| Compound | Symmetry | Case | Method | Remark | Surface energy γ [J m-2] |
|---|---|---|---|---|---|
| VTaC2(1 1 0) surface | No. 123 | t_film = 8.7 Å | PET-OMat-S (machine-learned potential) | - | 1.07 |
| Sn2GeSiO8(0 1 0) surface | No. 35 | t_film = 9.6 Å | SCAN | doubtful: it includes the strain energy of another functional's geometry | 1.30 |
| gamma-TeO2 | P212121 | (010) surface, 7.7 Å film | MACE-MPA-0 (machine-learned potential) | - | 0.31 |
| CrB4 (chromium tetraboride) | No. 71 | (1 1 0) slab, t_film = 4.9 Å | DFT (PBEsol) | - | 2.74 |
| rock-salt rubidium chloride(0 0 1) surface | - | t_film = 9.8 Å | vdW-DF-cx | doubtful: it includes the strain energy of another functional's geometry | 0.21 |
| CoPd2Ni | Pmm2 | (110) surface, 4.3 Å film | DFT (PBEsol) | - | 1.83 |
| rock-salt RbH | Fm-3m | (110) surface, 12.6 Å film | MACE-MPA-0+D3(BJ) (machine-learned potential) | - | 0.39 |
| MgTe | Fm-3m | (001) surface, 11.9 Å film | PBE+D3 | doubtful: it includes the strain energy of another functional's geometry | 0.42 |
| TlSe (thallium monoselenide) | No. 194 | (10-10) slab, t_film = 4.5 Å | PBE+D3(BJ) | doubtful: it includes the strain energy of another functional's geometry | 0.27 |
| hcp ruthenium(0001) surface | - | t_film = 4.3 Å | DFT (PBE) | - | 2.54 |
| Ga2AlP3 | P3m1 | (11-20) surface, 7.7 Å film | MS2 | doubtful: it includes the strain energy of another functional's geometry | 0.93 |
| AuAg6(11-20) surface | No. 148 | t_film = 7.6 Å | PET-OMat-S (machine-learned potential) | - | 0.85 |
| MnFe(1 1 0) surface | No. 221 | t_film = 9.7 Å | MACE-MPA-0 (machine-learned potential) | - | 2.46 |
| rock-salt BaS | Fm-3m | (110) surface, 15.7 Å film | DFT (PBE) | - | 0.68 |
| MoPt2-type VPt2(0 0 1) surface | - | t_film = 4.2 Å | DFT (PBE) | - | 2.24 |
| CdSb | Pbca | (001) surface, 8.5 Å film | MACE-MPA-0+D3(BJ) (machine-learned potential) | - | 0.50 |